First-principles data

According to DFT-r2SCAN, W_Co at the Σ3 (112)[1-10] STGB in fluorite-type CoSi$_2$ (number of solute atoms per unit GB area = 0.96 nm⁻²) has a closest W-Si approach of 2.46 Å, a Bader charge on the tungsten solute of -0.08 e and a change in grain boundary normal expansion with respect to the clean boundary of 0.06 Å.